compound & symmetry & system & functional & distance from Zr to its nearest atom (in the bulk) [Å] & Löwdin charge of Zr (in the bulk) [e] \\
\hline
Rh & Fm-3m & Zr on Rh's site at the 1/2⟨110⟩ 60° dislocation, Burgers vector 1/2⟨110⟩, line along ⟨110⟩, glide plane (111), one defect per 8.0 Å of line & DFT (PBEsol) & 2.67 & 0.14 \\